Calculated properties

* α-Al2O3 (R-3c), C on O's site, charge 0, spin 1, about C2 symmetry, nucleus: O with 4 Al at 1.85 to 1.98 Å, 2.72 Å from the atom with the most spin, mean of 2 alike: HSE06 hybrid DFT site-projected net spin of p character (PAW sphere) 0.023 electrons